Simulation summary

With rev-vdW-DF2, we obtain for adsorbed RhCl2 on RhAl(110) (mixed Al/Rh termination, I precoverage 4.9 nm⁻²) (A = 1.01 nm²) a net atoms-in-molecules (AIM) charge of the adsorbate of -1.15 e, a ΔWF on adsorption of 0.08 eV and a highest harmonic wavenumber of the adsorbate of 303 cm⁻¹.